{"formula": "monoclinic Cd4Zn2SeS3Te2", "sg": "C2, #5", "xc": "DFT-HSE06", "average distance between S and its 4 nearest neighbours [angstrom]": 2.519, "average distance between Se and its 4 nearest neighbours [angstrom]": 2.653}
{"formula": "monoclinic BeCu2GeSe2S2", "sg": "C2, #5", "xc": "DFT-r2SCAN", "average distance between S and its 4 nearest neighbours [angstrom]": 2.234, "average distance between Se and its 4 nearest neighbours [angstrom]": 2.370}
{"formula": "monoclinic MgHg2ZnTe3S", "sg": "Cm, #8", "xc": "DFT-HSE06", "average distance between S and its 4 nearest neighbours [angstrom]": 2.522, "average distance between Te and its 4 nearest neighbours [angstrom]": 2.778}
{"formula": "monoclinic Cu4Si2Te5S", "sg": "Cm, #8", "xc": "DFT-r2SCAN", "average distance between S and its 4 nearest neighbours [angstrom]": 2.328, "average distance between Te and its 4 nearest neighbours [angstrom]": 2.557}
{"formula": "CdZn2S3", "sg": "Cc", "xc": "DFT-HSE06", "average distance between S and its 4 nearest neighbours [angstrom]": 2.417}
{"formula": "monoclinic AgHg2InSe3S", "sg": "Cm, #8", "xc": "DFT-r2SCAN", "average distance between S and its 4 nearest neighbours [angstrom]": 2.547, "average distance between Se and its 4 nearest neighbours [angstrom]": 2.656}
{"formula": "HgZn3TeS3", "sg": "Cm", "xc": "DFT-HSE06", "average distance between S and its 4 nearest neighbours [angstrom]": 2.440, "average distance between Te and its 4 nearest neighbours [angstrom]": 2.614}
{"formula": "monoclinic MgCdS2", "sg": "Pm, #6", "xc": "DFT-r2SCAN", "average distance between S and its 4 nearest neighbours [angstrom]": 2.516}
{"formula": "triclinic MgAgGaSe2S", "sg": "P1, #1", "xc": "DFT-HSE06", "average distance between S and its 4 nearest neighbours [angstrom]": 2.438}
{"formula": "ScGe2SbS5", "sg": "Cm", "xc": "DFT-HSE06", "average distance between S and its 4 nearest neighbours [angstrom]": 2.664}
{"formula": "monoclinic Cd2SO", "sg": "Cm, #8", "xc": "DFT-PBEsol", "average distance between S and its 4 nearest neighbours [angstrom]": 2.500, "average distance between O and its 4 nearest neighbours [angstrom]": 2.239}
{"formula": "monoclinic Cd5ZnTeS3Se2", "sg": "Cm, #8", "xc": "DFT-HSE06", "average distance between S and its 4 nearest neighbours [angstrom]": 2.534, "average distance between Te and its 4 nearest neighbours [angstrom]": 2.775}
{"formula": "triclinic AgCuGa2SeSTe2", "sg": "P1, #1", "xc": "DFT-HSE06", "average distance between S and its 4 nearest neighbours [angstrom]": 2.398}
{"formula": "triclinic Cu2GaAlSe2S2", "sg": "P1, #1", "xc": "DFT-HSE06", "average distance between S and its 4 nearest neighbours [angstrom]": 2.305}
{"formula": "Cd4S3O", "sg": "Cm", "xc": "DFT-PBEsol", "average distance between S and its 4 nearest neighbours [angstrom]": 2.512, "average distance between O and its 4 nearest neighbours [angstrom]": 2.264}
{"formula": "monoclinic MgCdZn2Te3S", "sg": "Cm, #8", "xc": "DFT-r2SCAN", "average distance between S and its 4 nearest neighbours [angstrom]": 2.458, "average distance between Te and its 4 nearest neighbours [angstrom]": 2.731}
{"formula": "monoclinic Mg2HgZnTe3S", "sg": "Cm, #8", "xc": "DFT-r2SCAN", "average distance between S and its 4 nearest neighbours [angstrom]": 2.499, "average distance between Te and its 4 nearest neighbours [angstrom]": 2.765}
{"formula": "orthorhombic Cu2CdSnSe2S2", "sg": "Fmm2, #42", "xc": "DFT-r2SCAN", "average distance between S and its 4 nearest neighbours [angstrom]": 2.406}
{"formula": "monoclinic Y4Te3Se3S", "sg": "C2, #5", "xc": "DFT-r2SCAN", "average distance between S and its 4 nearest neighbours [angstrom]": 2.770, "average distance between Se and its 4 nearest neighbours [angstrom]": 2.841}
{"formula": "monoclinic CdHgSTe", "sg": "Pm, #6", "xc": "DFT-r2SCAN", "average distance between S and its 4 nearest neighbours [angstrom]": 2.603}
{"formula": "MgCdTeS", "sg": "Cm", "xc": "DFT-r2SCAN", "average distance between S and its 4 nearest neighbours [angstrom]": 2.521, "average distance between Te and its 4 nearest neighbours [angstrom]": 2.799}
{"formula": "monoclinic MgCuInS3", "sg": "Cm, #8", "xc": "DFT-r2SCAN", "average distance between S and its 4 nearest neighbours [angstrom]": 2.420}
{"formula": "monoclinic LiAgIn2Se2S2", "sg": "C2, #5", "xc": "DFT-HSE06", "average distance between S and its 4 nearest neighbours [angstrom]": 2.501, "average distance between Se and its 4 nearest neighbours [angstrom]": 2.605}
{"formula": "monoclinic Cu2CdSiTe3S", "sg": "Cm, #8", "xc": "DFT-HSE06", "average distance between S and its 4 nearest neighbours [angstrom]": 2.363, "average distance between Te and its 4 nearest neighbours [angstrom]": 2.645}